Simulation summary

Task: estimate the r²SCAN result for RbPuMo2O8 (P-3m1).
Answer: local magnetic moment on Pu 4.33 Bohr magnetons

Q: What does HSE06 give for indium sulfide (C2/m)?
A: The theoretical smallest direct band-gap energy E_g,dir is 1.45 eV and the theoretical E_g^SOC is 1.44 eV.
Experiment gives In2S3 (I41/amd) a band gap of 2.1 eV. Experiment gives In2S3 (β, I41/amd) a smallest direct gap of 2.03 eV (300 K, optical).